DFT results

La3NS3 in Pnma was studied in r2SCAN, where its static relative permittivity equals 20.0.
Within HSE06, CaBi2TiO6 in R3 is found to have a static relative permittivity of 30.4.
Within r2SCAN, CdNa2SiS4 in I-4 is found to have a static relative permittivity of 7.8.
ScLiS2 in R-3m was studied in r2SCAN, where its static relative permittivity equals 19.3.
Within r²SCAN+rVV10, SrAs in P-62m is found to have a static relative permittivity of 11.4.
Within r²SCAN+rVV10, Ga2S3 in Cmc21 is found to have a static relative permittivity of 10.0. As measured, Ga2S3 (γ, F-43m) has a static permittivity of 7.5 (298 K, infrared reflectivity).
Within r2SCAN, maleevite (BaSi2B2O8) is found to have a static relative permittivity of 7.1.
Within r²SCAN+rVV10, BeNa2F4 in R-3 is found to have a static relative permittivity of 4.4.
Within r²SCAN+rVV10, SnZrS4 in P2/m is found to have a static relative permittivity of 31.2.
Within r²SCAN+rVV10, AlB2P3O12 in Cc is found to have a static relative permittivity of 3.8.
AlBeNaN2 in P2/m was studied in r2SCAN, where its static relative permittivity equals 9.4.
Within r²SCAN+rVV10, Ruddlesden-Popper ZrBa2O4 is found to have a static relative permittivity of 32.5.